First-principles data

orthorhombic PrCrB4 in No. 55 was studied in DFT-r2SCAN, where its E_form equals -0.52 eV/atom. CsTlPbF6 in P312 was studied in DFT-r2SCAN, where its E_form equals -2.40 eV/atom. Within DFT-r2SCAN, La4InGe in C2/c is found to have an E_form of -0.56 eV/atom. Within r2SCAN+rVV10, monoclinic Sr4BiSe2I in No. 10 is found to have an E_form of -1.89 eV/atom.